Computed values

GW (G0W0@PBE) predicts that AlGa$_2$As$_3$ (P3m1, No. 156) (-0.8% equibiaxial strain in (10$\bar{1}$0)) has a calculated band gap of 1.25 eV.

PW91 predicts that Cd$_6$STe$_5$ (Cm, No. 8) has a calculated band gap of 0.39 eV.

HSE gives B$_2$NP (P3m1, No. 156) a calculated band gap of 1.25 eV.

PW91 predicts that Cd5Hg5S2Se8 (Cm) has a calculated band gap of 0.00 eV.

PBE+D3(BJ) gives MgSn3O4 (Pmm2) a calculated band gap of 0.51 eV.

optB88-vdW predicts that ordered Cd$_{0.5}$Hg$_{0.5}$S$_{0.5}$Te$_{0.5}$ (P3m1, No. 156) has a calculated band gap of 0.00 eV.

HSE06@PBE gives Ga$_3$P$_2$As (P3m1, No. 156) (+1.6% equibiaxial strain in (0001)) a calculated band gap of 1.73 eV.

r2SCAN+rVV10 gives 2H-WSe$_2$ a calculated band gap of 1.12 eV. In the lab, it shows a band gap of 1.2 eV (layer-type).